Calculated properties

At the r2SCAN meta-GGA level, one additional N atom incorporated in an amorphous Ru72B28 matrix (single cell, most stable site, neighbours Ru 1.95, 1.97, 1.98, 1.98, 2.49 Å) (remark: a learned potential made the glass) shows a nitrogen vibrational wavenumber in the fixed host (lowest of three modes) of 489 cm-1, an intermediate of the three vibrational eigenfrequencies of the N atom in a static host of 547 cm-1 and a N vibrational frequency (frozen host, highest of three modes) of 701 cm-1.